InGaZnO4 with an amorphous structure, Ga atom (bonded to 4 O; 3.77 Å from the defect) at an O vacancy holding one H (charge -1; as H on metal; the missing O was bonded to 3 In and 1 Zn; nearest metals Zn at 1.6 Å, In at 1.9 Å, In at 2.4 Å, In at 2.4 Å and Ga at 3.5 Å) | r2SCAN (remark: not checked against measurements; a learned potential made the glass; metals trap two of the electrons, and in HSE06 such forms are almost never as stable as charge +1; without the cell's charged background, about 0.2 eV higher per unit of positive charge; with the core hole its sign may differ) | initial-state Ga 1s binding-energy shift (relative to its element's mean in the defect-free film): 0.17 eV | initial-state Ga 1s binding-energy shift (relative to the same atom without the defect): -0.21 eV